According to GW (G0W0 from HSE06), a sheet of hexagonal MoSeTe (P6₃mc) (1 layer thick) has a theoretical Eg of 2.20 eV. According to DFT (PBEsol), tetragonal Ni-Au-Zn compound NiAu₂Zn (110) (P4mm) (6.0 Å thin film) has a N(E) within ~0.2 eV of EF of 0.515 states/eV per atom. At the MEAM (force field) level, rhombohedral Mn-Fe-Co compound Mn₂Fe₂Co (101̄1) (R3̄m) (8.4 Å thin film) shows a surface energy σ of 1.98 J m-2. According to DFT (PBEsol), Nb substituting for Ti in tetragonal Ti-Co-Al compound TiCo₂Al₂ (I4/mmm) (on 1 of 5 sublattice sites) has an a-axis lattice constant of 2.767 Å, a unit cell dimension c of 17.02 Å, a ⟨d⟩ from the doped site to its 12 NNs of 2.817 Å and an atomic volume change ΔΩ/Ω0 of 0.293 %. According to HSE06 hybrid DFT, Al2SeSTe (Cc) (remark: doubtful) has a mh* (harmonic average over directions) of 1.673 m_e. At the DFT (PBEsol) level, Zr substituting for Nb in tetragonal Nb-Mo compound NbMo₄ (I4/m) (on 1 of 5 sublattice sites) shows a ΔE_sub of 0.22 eV. According to HSE06 hybrid DFT, Bi substituting for S (site 3 of 3) in wurtzstannite Cu₂ZnSnS₄ (on 1 of 16 sublattice sites) has a theoretical largest energy gap near the Fermi level of 0.773 eV, a theoretical occupied-unoccupied gap of 0.773 eV, a cell spin magnetic moment of 1 μ_B and a largest single-site spin moment (m_max) of 0.237 μ_B. According to DFT (PBEsol), orthorhombic CdHg₄Se₃Te₂ (Imm2) has a K0 of 47 GPa. According to r2SCAN meta-GGA, hexagonal Pd-Zn compound PdZn₅ (P6̄2m) has an a-axis lattice constant of 4.737 Å and a unit cell dimension c of 4.298 Å. According to DFT (PBEsol), W substituting for Si in B20 NiSi (on 1 of 16 sublattice sites) has a ΔE_sub of 0.92 eV. At the DFT (PBEsol) level, orthorhombic K₄Li₂AlGaP₄ (I222) shows a G_Hill of 20.32 GPa, a modulus of elasticity (Hill average) of 49.72 GPa, a frequency of the highest optical mode at Γ in the computed cell of 395.1 1/cm, a ΔH_mix relative to K₂LiAlP₂ (Ibam) and K₂LiGaP₂ (Ibam) of 0.788 meV per atom, a Voigt-Reuss-Hill Poisson ratio ν_VRH of 0.224 and a longitudinal sound speed in the polycrystalline material of 4.883 km/s. At the BEEF-vdW level, tetragonal Y-Sc compound Y₂Sc₃ (I4/mmm) shows a N(E) within ~0.2 eV of EF of 1.790 states/eV per atom.